Ba₃In₂Ge₄ (C2/m, #12), Sb_Ge (next to 3 In), 1 of 12 replaced
functional: DFT-HSE06
mean density of states in a window of roughly ±0.4 eV centred on E_F: 0.188 states/eV per atom

MoIr₃ (P6₃/mmc, #194), Pt_Ir, 1 of 18 replaced
functional: DFT-r2SCAN
mean density of states in a window of roughly ±0.4 eV centred on E_F: 0.641 states/eV per atom